Simulation summary

Within HSE06@PBE, CaSnZr2O6 (P4/mmm) (at the lattice parameters of PbSnZr2O6) is found to have a theoretical lowest direct band-gap energy E_dir of 3.953 eV.
ZnSiN2 (P3m1) (+2.4% (0001) biaxial strain) was studied in GW (G0W0@PBE), where its theoretical lowest direct band-gap energy E_dir equals 1.402 eV.
Ga2Al2SiO8 (C2/m) was studied in DFT (PBE), where its theoretical lowest direct band-gap energy E_dir equals 3.204 eV.
Within PBE0, H4PF (P63mc) is found to have a theoretical lowest direct band-gap energy E_dir of 7.070 eV.
Within optB88-vdW, CaSnPbCl6 (P312) (+2.4% (0001) biaxial strain, out-of-plane dimension fixed) is found to have a theoretical lowest direct band-gap energy E_dir of 2.860 eV.
Within DFT-LDA, Ga4Br7 (R-3m) (+0.75% (0001) biaxial strain) is found to have a theoretical lowest direct band-gap energy E_dir of 2.008 eV.
GaSc4N5 (I4/m) was studied in DFT (PBE), where its theoretical lowest direct band-gap energy E_dir equals 1.400 eV.
Within HSE06@PBE, Ga4TeSe2S (P3m1) (-3.6% (0001) biaxial strain) is found to have a theoretical lowest direct band-gap energy E_dir of 1.214 eV.
Within DFT (PBEsol), SnGeSeTe (R3m) (uniaxial strain ε = +3% along [0001]) is found to have a theoretical lowest direct band-gap energy E_dir of 0.431 eV.
Experiment gives unstrained WO3 (P21/c) a smallest direct gap of 3.5 eV (direct optical gap, photoelectrochemical). cubic WO3 (-1% (001) biaxial strain) was studied in HSE06 hybrid DFT, where its theoretical lowest direct band-gap energy E_dir equals 2.715 eV.
Within PBE0, Zr3SiO8 (P-43m) (at the lattice parameters of Zr3TiO8) is found to have a theoretical lowest direct band-gap energy E_dir of 6.354 eV.
Within SCAN, a nanosheet of HSnPO3 is found to have a theoretical lowest direct band-gap energy E_dir of 4.636 eV.
WMoS3Se (P3m1) (+1% (0001) biaxial strain) was studied in HSE06@PBE, where its theoretical lowest direct band-gap energy E_dir equals 1.504 eV.
Within optB88-vdW, GeSiC2 (R3m) is found to have a theoretical lowest direct band-gap energy E_dir of 2.927 eV.
SnGeSi4N8 (Pm) was studied in GFN1-xTB (tight binding), where its theoretical lowest direct band-gap energy E_dir equals 1.949 eV.
Within r2SCAN meta-GGA, Sn4SSeTe2 (Pm) (at the lattice parameters of Pb4SSeTe2) is found to have a theoretical lowest direct band-gap energy E_dir of 0.443 eV.